{"formula": "BrPW4", "sg": "P4mm, tetragonal", "xc": "rev-vdW-DF2", "DOS within ~0.2 eV of EF [states/eV per atom]": 0.658}